Simulation summary

DFT-r2SCAN run on CaAu2ZnAl (#119) finished: hyperbolic spectral bandwidth Δ(ħω) = 0.00 eV, mean interband ε″ (800–2500 nm) = 34
DFT-r2SCAN run on La4AgSnO (#63) finished: hyperbolic spectral bandwidth Δ(ħω) = 0.00 eV, mean interband ε″ (800–2500 nm) = 32
r2SCAN+rVV10 run on Zr2CBi2 (#166) finished: hyperbolic spectral bandwidth Δ(ħω) = 0.46 eV, mean interband ε″ (800–2500 nm) = 19
r2SCAN+rVV10 run on SrRhSn (#129) finished: hyperbolic spectral bandwidth Δ(ħω) = 0.00 eV, mean interband ε″ (800–2500 nm) = 18